First-principles data

According to LAK + Boltzmann transport with a constant mean free path, AlNi2Zr in Fm-3m (after r2SCAN structural relaxation) (remark: not checked against measurements; the lattice has imaginary phonons at 295 K in one or more functionals) has a three-axis average of the transverse orbital MR at a field-mean free path product of 100 T nm of 1.3 %, a three-axis average of the transverse orbital MR at a field-mean free path product of 1000 T nm of 39 %, an orbital Δρ/ρ (B ∥ I, three-axis average, Bℓ = 100 T nm) of 0.81 % and an orbital Δρ/ρ (B ∥ I, three-axis average, Bℓ = 1000 T nm) of 12 %.
According to PBEsol + Boltzmann transport with a constant mean free path, CaZn2 in P63/mmc (after r2SCAN structural relaxation) (remark: not checked against measurements) has a three-axis average of the transverse orbital MR at a field-mean free path product of 100 T nm of 2.9 %, a three-axis average of the transverse orbital MR at a field-mean free path product of 1000 T nm of 59 %, an orbital Δρ/ρ (B ∥ I, three-axis average, Bℓ = 100 T nm) of 1.2 % and an orbital Δρ/ρ (B ∥ I, three-axis average, Bℓ = 1000 T nm) of 16 %.
At the PBEsol + Boltzmann transport with a constant mean free path level, TiRuGe in Ima2 (r2SCAN structure, axes c < a < b) (remark: not checked against measurements) shows a three-axis average of the transverse orbital MR at a field-mean free path product of 100 T nm of 1.7 %, a three-axis average of the transverse orbital MR at a field-mean free path product of 1000 T nm of 42 %, an orbital Δρ/ρ (B ∥ I, three-axis average, Bℓ = 100 T nm) of 0.58 % and an orbital Δρ/ρ (B ∥ I, three-axis average, Bℓ = 1000 T nm) of 11 %.
According to r2SCAN with spin–orbit coupling + Boltzmann transport with a constant mean free path, Be5Pd in F-43m (after r2SCAN structural relaxation) (remark: not checked against measurements) has a three-axis average of the transverse orbital MR at a field-mean free path product of 100 T nm of 0.96 %, a three-axis average of the transverse orbital MR at a field-mean free path product of 1000 T nm of 66 %, an orbital Δρ/ρ (B ∥ I, three-axis average, Bℓ = 100 T nm) of 0.23 % and an orbital Δρ/ρ (B ∥ I, three-axis average, Bℓ = 1000 T nm) of 4.5 %.
According to LAK + Boltzmann transport with a constant mean free path, Al13Os4 in C2/m (r2SCAN-relaxed structure, b < c < a) (remark: not checked against measurements) has a three-axis average of the transverse orbital MR at a field-mean free path product of 100 T nm of 2.0 %, a three-axis average of the transverse orbital MR at a field-mean free path product of 1000 T nm of 49 %, an orbital Δρ/ρ (B ∥ I, three-axis average, Bℓ = 100 T nm) of 0.94 % and an orbital Δρ/ρ (B ∥ I, three-axis average, Bℓ = 1000 T nm) of 20 %.
According to PBEsol + Boltzmann transport with a constant mean free path, LaRu4P12 in Im-3 (r2SCAN structure) (remark: not checked against measurements) has a three-axis average of the transverse orbital MR at a field-mean free path product of 100 T nm of 1.0 %, a three-axis average of the transverse orbital MR at a field-mean free path product of 1000 T nm of 32 %, an orbital Δρ/ρ (B ∥ I, three-axis average, Bℓ = 100 T nm) of 0.45 % and an orbital Δρ/ρ (B ∥ I, three-axis average, Bℓ = 1000 T nm) of 14 %.
According to r2SCAN + Boltzmann transport with a constant mean free path, Na3Pt4Ge4 in I-43m (r2SCAN structure) (remark: not checked against measurements) has a three-axis average of the transverse orbital MR at a field-mean free path product of 100 T nm of 2.5 %, a three-axis average of the transverse orbital MR at a field-mean free path product of 1000 T nm of 35 %, an orbital Δρ/ρ (B ∥ I, three-axis average, Bℓ = 100 T nm) of 1.4 % and an orbital Δρ/ρ (B ∥ I, three-axis average, Bℓ = 1000 T nm) of 17 %.
At the HSE06 + Boltzmann transport with a constant mean free path level, Ni2P4Sr in Fddd (crystal structure from r²SCAN, cell edges a, b, c in order of increasing length) (remark: not checked against measurements) shows a three-axis average of the transverse orbital MR at a field-mean free path product of 100 T nm of 1.8 %, a three-axis average of the transverse orbital MR at a field-mean free path product of 1000 T nm of 56 %, an orbital Δρ/ρ (B ∥ I, three-axis average, Bℓ = 100 T nm) of 0.61 % and an orbital Δρ/ρ (B ∥ I, three-axis average, Bℓ = 1000 T nm) of 18 %.
According to r2SCAN with spin–orbit coupling + Boltzmann transport with a constant mean free path, alpha-zirconium monosilicide (r2SCAN-relaxed structure, b < c < a) (remark: not checked against measurements) has a three-axis average of the transverse orbital MR at a field-mean free path product of 100 T nm of 4.1 %, a three-axis average of the transverse orbital MR at a field-mean free path product of 1000 T nm of 130 %, an orbital Δρ/ρ (B ∥ I, three-axis average, Bℓ = 100 T nm) of 1.5 % and an orbital Δρ/ρ (B ∥ I, three-axis average, Bℓ = 1000 T nm) of 30 %.
At the r2SCAN + Boltzmann transport with a constant mean free path level, H2Li2Pd in I4/mmm (after r2SCAN structural relaxation) (remark: not checked against measurements) shows a three-axis average of the transverse orbital MR at a field-mean free path product of 100 T nm of 0.93 %, a three-axis average of the transverse orbital MR at a field-mean free path product of 1000 T nm of 42 %, an orbital Δρ/ρ (B ∥ I, three-axis average, Bℓ = 100 T nm) of 1.1 % and an orbital Δρ/ρ (B ∥ I, three-axis average, Bℓ = 1000 T nm) of 52 %.
At the PBEsol + Boltzmann transport with a constant mean free path level, HfCu2P2 in P-3m1 (r2SCAN structure) (remark: not checked against measurements) shows a three-axis average of the transverse orbital MR at a field-mean free path product of 100 T nm of 2.4 %, a three-axis average of the transverse orbital MR at a field-mean free path product of 1000 T nm of 81 %, an orbital Δρ/ρ (B ∥ I, three-axis average, Bℓ = 100 T nm) of 1.0 % and an orbital Δρ/ρ (B ∥ I, three-axis average, Bℓ = 1000 T nm) of 28 %.
According to r2SCAN + Boltzmann transport with a constant mean free path, NbSiAs in P4/nmm (r2SCAN structure) (remark: not checked against measurements) has a three-axis average of the transverse orbital MR at a field-mean free path product of 100 T nm of 6.0 %, a three-axis average of the transverse orbital MR at a field-mean free path product of 1000 T nm of 160 %, an orbital Δρ/ρ (B ∥ I, three-axis average, Bℓ = 100 T nm) of 2.5 % and an orbital Δρ/ρ (B ∥ I, three-axis average, Bℓ = 1000 T nm) of 28 %.
According to r2SCAN with spin–orbit coupling + Boltzmann transport with a constant mean free path, CuGe2Hf in P4/nmm (after r2SCAN structural relaxation) (remark: not checked against measurements) has a three-axis average of the transverse orbital MR at a field-mean free path product of 100 T nm of 2.1 %, a three-axis average of the transverse orbital MR at a field-mean free path product of 1000 T nm of 62 %, an orbital Δρ/ρ (B ∥ I, three-axis average, Bℓ = 100 T nm) of 1.2 % and an orbital Δρ/ρ (B ∥ I, three-axis average, Bℓ = 1000 T nm) of 30 %.
At the LAK + Boltzmann transport with a constant mean free path level, cubic Laves phase Pd2Sr (after r2SCAN structural relaxation) (remark: not checked against measurements) shows a three-axis average of the transverse orbital MR at a field-mean free path product of 100 T nm of 1.3 %, a three-axis average of the transverse orbital MR at a field-mean free path product of 1000 T nm of 58 %, an orbital Δρ/ρ (B ∥ I, three-axis average, Bℓ = 100 T nm) of 0.37 % and an orbital Δρ/ρ (B ∥ I, three-axis average, Bℓ = 1000 T nm) of 8.1 %.
According to HSE06 + Boltzmann transport with a constant mean free path, C15 Al2Ca in Fd-3m (r2SCAN structure) (remark: not checked against measurements) has a three-axis average of the transverse orbital MR at a field-mean free path product of 100 T nm of 1.6 %, a three-axis average of the transverse orbital MR at a field-mean free path product of 1000 T nm of 46 %, an orbital Δρ/ρ (B ∥ I, three-axis average, Bℓ = 100 T nm) of 0.74 % and an orbital Δρ/ρ (B ∥ I, three-axis average, Bℓ = 1000 T nm) of 14 %.
At the HSE06 + Boltzmann transport with a constant mean free path level, AuZr2 in I4/mmm (after r2SCAN structural relaxation) (remark: not checked against measurements; the lattice has imaginary phonons at 295 K in one or more functionals) shows a three-axis average of the transverse orbital MR at a field-mean free path product of 100 T nm of 1.0 %, a three-axis average of the transverse orbital MR at a field-mean free path product of 1000 T nm of 34 %, an orbital Δρ/ρ (B ∥ I, three-axis average, Bℓ = 100 T nm) of 0.70 % and an orbital Δρ/ρ (B ∥ I, three-axis average, Bℓ = 1000 T nm) of 17 %.
At the HSE06 + Boltzmann transport with a constant mean free path level, half-Heusler MgPtSb (after r2SCAN structural relaxation) (remark: not checked against measurements) shows a three-axis average of the transverse orbital MR at a field-mean free path product of 100 T nm of 0.83 %, a three-axis average of the transverse orbital MR at a field-mean free path product of 1000 T nm of 21 %, an orbital Δρ/ρ (B ∥ I, three-axis average, Bℓ = 100 T nm) of 1.1 % and an orbital Δρ/ρ (B ∥ I, three-axis average, Bℓ = 1000 T nm) of 19 %.
At the r2SCAN + Boltzmann transport with a constant mean free path level, Ge6Rh7Sc4 in Im-3m (after r2SCAN structural relaxation) (remark: not checked against measurements) shows a three-axis average of the transverse orbital MR at a field-mean free path product of 100 T nm of 2.5 %, a three-axis average of the transverse orbital MR at a field-mean free path product of 1000 T nm of 53 %, an orbital Δρ/ρ (B ∥ I, three-axis average, Bℓ = 100 T nm) of 1.3 % and an orbital Δρ/ρ (B ∥ I, three-axis average, Bℓ = 1000 T nm) of 19 %.
At the PBEsol + Boltzmann transport with a constant mean free path level, B4LuRu in Pbam (r2SCAN-optimized geometry with lattice parameters c < a < b) (remark: not checked against measurements) shows a three-axis average of the transverse orbital MR at a field-mean free path product of 100 T nm of 1.5 %, a three-axis average of the transverse orbital MR at a field-mean free path product of 1000 T nm of 42 %, an orbital Δρ/ρ (B ∥ I, three-axis average, Bℓ = 100 T nm) of 0.44 % and an orbital Δρ/ρ (B ∥ I, three-axis average, Bℓ = 1000 T nm) of 8.9 %.
According to LAK + Boltzmann transport with a constant mean free path, PbNb3S6 in P63/mcm (r2SCAN structure) (remark: not checked against measurements) has a three-axis average of the transverse orbital MR at a field-mean free path product of 100 T nm of 0.84 %, a three-axis average of the transverse orbital MR at a field-mean free path product of 1000 T nm of 29 %, an orbital Δρ/ρ (B ∥ I, three-axis average, Bℓ = 100 T nm) of 0.14 % and an orbital Δρ/ρ (B ∥ I, three-axis average, Bℓ = 1000 T nm) of 0.74 %.
According to r2SCAN + Boltzmann transport with a constant mean free path, B2Co3Zr in P6/mmm (after r2SCAN structural relaxation) (remark: not checked against measurements; the lattice has imaginary phonons at 295 K in one or more functionals) has a three-axis average of the transverse orbital MR at a field-mean free path product of 100 T nm of 1.7 %, a three-axis average of the transverse orbital MR at a field-mean free path product of 1000 T nm of 42 %, an orbital Δρ/ρ (B ∥ I, three-axis average, Bℓ = 100 T nm) of 1.0 % and an orbital Δρ/ρ (B ∥ I, three-axis average, Bℓ = 1000 T nm) of 19 %.
At the PBEsol + Boltzmann transport with a constant mean free path level, Ag2La in Imma (crystal structure from r²SCAN, cell edges a, b, c in order of increasing length) (remark: not checked against measurements) shows a three-axis average of the transverse orbital MR at a field-mean free path product of 100 T nm of 2.8 %, a three-axis average of the transverse orbital MR at a field-mean free path product of 1000 T nm of 69 %, an orbital Δρ/ρ (B ∥ I, three-axis average, Bℓ = 100 T nm) of 0.92 % and an orbital Δρ/ρ (B ∥ I, three-axis average, Bℓ = 1000 T nm) of 19 %.
At the HSE06 + Boltzmann transport with a constant mean free path level, AuLiSn in P63/mmc (after r2SCAN structural relaxation) (remark: not checked against measurements) shows a three-axis average of the transverse orbital MR at a field-mean free path product of 100 T nm of 2.5 %, a three-axis average of the transverse orbital MR at a field-mean free path product of 1000 T nm of 51 %, an orbital Δρ/ρ (B ∥ I, three-axis average, Bℓ = 100 T nm) of 1.0 % and an orbital Δρ/ρ (B ∥ I, three-axis average, Bℓ = 1000 T nm) of 15 %.
According to HSE06 + Boltzmann transport with a constant mean free path, TiRh3 in Pm-3m (r2SCAN structure) (remark: not checked against measurements) has a three-axis average of the transverse orbital MR at a field-mean free path product of 100 T nm of 0.28 %, a three-axis average of the transverse orbital MR at a field-mean free path product of 1000 T nm of 15 %, an orbital Δρ/ρ (B ∥ I, three-axis average, Bℓ = 100 T nm) of 0.097 % and an orbital Δρ/ρ (B ∥ I, three-axis average, Bℓ = 1000 T nm) of 2.8 %.
According to r2SCAN with spin–orbit coupling + Boltzmann transport with a constant mean free path, nickeline (nickel monoarsenide) (after r2SCAN structural relaxation) (remark: not checked against measurements; the lattice has imaginary phonons at 295 K in one or more functionals) has a three-axis average of the transverse orbital MR at a field-mean free path product of 100 T nm of 1.1 %, a three-axis average of the transverse orbital MR at a field-mean free path product of 1000 T nm of 32 %, an orbital Δρ/ρ (B ∥ I, three-axis average, Bℓ = 100 T nm) of 0.46 % and an orbital Δρ/ρ (B ∥ I, three-axis average, Bℓ = 1000 T nm) of 9.3 %.
At the r2SCAN with spin–orbit coupling + Boltzmann transport with a constant mean free path level, PdBi in Cmc21 (r2SCAN structure, axes b < a < c) (remark: not checked against measurements) shows a three-axis average of the transverse orbital MR at a field-mean free path product of 100 T nm of 2.4 %, a three-axis average of the transverse orbital MR at a field-mean free path product of 1000 T nm of 51 %, an orbital Δρ/ρ (B ∥ I, three-axis average, Bℓ = 100 T nm) of 0.89 % and an orbital Δρ/ρ (B ∥ I, three-axis average, Bℓ = 1000 T nm) of 15 %.
At the PBEsol + Boltzmann transport with a constant mean free path level, Ge2LaNi2 in I4/mmm (after r2SCAN structural relaxation) (remark: not checked against measurements) shows a three-axis average of the transverse orbital MR at a field-mean free path product of 100 T nm of 1.0 %, a three-axis average of the transverse orbital MR at a field-mean free path product of 1000 T nm of 21 %, an orbital Δρ/ρ (B ∥ I, three-axis average, Bℓ = 100 T nm) of 0.38 % and an orbital Δρ/ρ (B ∥ I, three-axis average, Bℓ = 1000 T nm) of 8.3 %.
At the PBEsol + Boltzmann transport with a constant mean free path level, Y2CH2 in P-3m1 (r2SCAN structure) (remark: not checked against measurements) shows a three-axis average of the transverse orbital MR at a field-mean free path product of 100 T nm of 0.76 %, a three-axis average of the transverse orbital MR at a field-mean free path product of 1000 T nm of 55 %, an orbital Δρ/ρ (B ∥ I, three-axis average, Bℓ = 100 T nm) of 0.20 % and an orbital Δρ/ρ (B ∥ I, three-axis average, Bℓ = 1000 T nm) of 7.9 %.
At the LAK + Boltzmann transport with a constant mean free path level, Ta6S in P-1 (r2SCAN structure, axes a < c < b) (remark: not checked against measurements) shows a three-axis average of the transverse orbital MR at a field-mean free path product of 100 T nm of 4.2 %, a three-axis average of the transverse orbital MR at a field-mean free path product of 1000 T nm of 110 %, an orbital Δρ/ρ (B ∥ I, three-axis average, Bℓ = 100 T nm) of 2.4 % and an orbital Δρ/ρ (B ∥ I, three-axis average, Bℓ = 1000 T nm) of 43 %.
At the LAK + Boltzmann transport with a constant mean free path level, L12 Pd3Sn in Pm-3m (after r2SCAN structural relaxation) (remark: not checked against measurements) shows a three-axis average of the transverse orbital MR at a field-mean free path product of 100 T nm of 2.2 %, a three-axis average of the transverse orbital MR at a field-mean free path product of 1000 T nm of 89 %, an orbital Δρ/ρ (B ∥ I, three-axis average, Bℓ = 100 T nm) of 1.8 % and an orbital Δρ/ρ (B ∥ I, three-axis average, Bℓ = 1000 T nm) of 54 %.
According to HSE06 + Boltzmann transport with a constant mean free path, L10 AuCu in P4/mmm (after r2SCAN structural relaxation) (remark: not checked against measurements; the lattice has imaginary phonons at 295 K in one or more functionals) has a three-axis average of the transverse orbital MR at a field-mean free path product of 100 T nm of 0.88 %, a three-axis average of the transverse orbital MR at a field-mean free path product of 1000 T nm of 21 %, an orbital Δρ/ρ (B ∥ I, three-axis average, Bℓ = 100 T nm) of 0.11 % and an orbital Δρ/ρ (B ∥ I, three-axis average, Bℓ = 1000 T nm) of 1.8 %.
According to PBEsol + Boltzmann transport with a constant mean free path, Ni3Sn-type AlLa3 (after r2SCAN structural relaxation) (remark: not checked against measurements) has a three-axis average of the transverse orbital MR at a field-mean free path product of 100 T nm of 3.2 %, a three-axis average of the transverse orbital MR at a field-mean free path product of 1000 T nm of 53 %, an orbital Δρ/ρ (B ∥ I, three-axis average, Bℓ = 100 T nm) of 1.4 % and an orbital Δρ/ρ (B ∥ I, three-axis average, Bℓ = 1000 T nm) of 19 %.